Calculated properties

## Ag2SnGeBr6 [R3]
DFT (r2SCAN) results
lowest zone-centre optic mode frequency (negative when imaginary): 25.86 1/cm
static refractive index n(0) averaged over directions: 2.076

## tetragonal Fe2C [I4/mcm], at the lattice parameters of Fe2B
DFT (r2SCAN) results
remark: without LO-TO splitting
maximum zone-center phonon frequency (no LO-TO splitting): 450 1/cm